Calculated properties

compound & symmetry & system & theory & remark & result \\
\hline
Sr$_4$Pd$_4$Au$_4$As$_4$Bi$_3$Sb & No. 107 & - & PBEsol & - & electronic DOS in a window of about ±0.4 eV centered on the Fermi energy 0.413 states/eV per atom; SrPdAuAsSb–SrPdAuAsBi mixing energy (P4/nmm endmembers as reference) -2.484 meV per atom \\
(100)-oriented RbKSc$_2$As$_2$O surface & No. 107 & 10.8 Å film & HSE12s & - & computed E$_{gap}$ 0.00 eV \\
HfPtNiIn & - & (110) slab, about 9 Å thick, with Sn for the outermost In & PBEsol & - & electronic DOS in a window of about ±0.2 eV centered on the Fermi energy 0.666 states/eV per atom \\
ilmenite nickel titanate & No. 148 & Mo at the Ti position, 1 in 8 & PBEsol+U & not the ground state; doubtful & net spin magnetisation per cell 14 μ_B; largest single-site spin moment (m$_{max}$) 1.747 μ_B \\